Within r2SCAN+rVV10, a 5-atom Mo cluster on TiN(111), with a full layer of NH in the places of the next N (remark: an idealized termination; this method missed its lab check; reactions weren't searched for, so a lower one may exist) is found to have a relative energy of the surface-bond-cleaving geometry versus the lowest-lying intact geometry of -4.81 eV.

Si–O bond cleavage in Si(OSiH3)(OH)2-OH (a cluster model of SiO2) by H2F3⁻ in aqueous solution (3 additional explicit waters, etchant concentration 1 mol/L, associative mechanism, alternative to the lowest-energy path located) was studied in ωB97M-V/SMD//B3LYP-D4 (remark: this method missed its lab check), where its overall free-energy barrier ΔG‡ (25 °C, largest climb from the reactants or any earlier minimum) equals 45.6 kJ/mol.

Within DFT-HSE06, a magnesium–carbon defect pair (Mg_Al–C_Al) in alpha-Al2O3 (No. 167) (charge -1, spin 1/2, about C1 symmetry, nucleus: O with 1 C at 1.40 Å and 3 Al at 1.93 to 2.23 Å, 1.4 Å from the atom with the most spin) is found to have a local p-channel spin population (PAW-sphere projection) of 0.034 electrons.

The reaction H* + H* → H2(g) (recombinative desorption) at two bonded surface atoms (B-H and N-H) on otherwise clean (10-10)-oriented GaN surface (cell cross-section 1.32 nm² parallel to the surface) was studied in r2SCAN+rVV10, where its ZPE correction to the barrier equals -0.18 eV and its ΔE_ZPE of the reaction, with the products at infinite separation equals -0.30 eV.

One Kr atom in glassy Nb2O5 (at one cell's bottleneck, in a ring of 5 Nb and 5 O atoms, centred 1.97 Å from the nearest atom of the undisturbed glass, closest contact Kr to O 2.53 Å, at the transition state) was studied in r2SCAN+rVV10 (remark: a learned potential made the glass; bonds of the glass change; one of the path's saddles is unconfirmed, so the barrier may be too low), where its Bader effective charge of krypton equals 0.07 e, its maximum atomic displacement of the glass equals 0.65 Å, its distortion energy of the glass matrix equals 1.71 eV and its strain energy still stored in the matrix after removal of the gas species equals 0.11 eV.

the gas-phase addition MoO2Br2 + SiH3N(CH3)2 → MoO(N(CH3)2)(SiH3O)Br2 was studied in ωB97X-D3(BJ), where its ΔS_rxn at 298 K and 1 bar equals -173.6 J/(mol K) and its zero-point vibrational energy contribution to the heat of reaction equals 4.8 kJ/mol.

the transition state in the aqueous cleavage of the Ge-Si bond of GeH2F-SiH3 (a cluster model of SiGe) by water (3 further explicit waters, in pure water, direct path with no adduct; at this point: Ge-O forms, Ge-Si breaks and 3 H transfers) was studied in B3LYP-D4/C-PCM, where its Ge–Si(leaving group) distance equals 3.188 Å, its imaginary-mode frequency νi (magnitude) equals 89 cm-1, its Ge-O distance (forming bond) equals 1.816 Å and its angle of the bond being formed to the leaving-group bond equals 90 degrees.

an interstitial N2 molecule in 4:1:1 amorphous In-Ga-Zn oxide (ratio In:Ga:Zn) was studied in HSE06 (relaxed in HSE06) (remark: a learned potential made the glass; not checked against measurements; a lower hop is often missed; one hop doesn't show how mobile it is), where its σ of the lowest single-hop migration energy Em of N2 over void-adjacent sites (q = 0) equals 0.70 eV.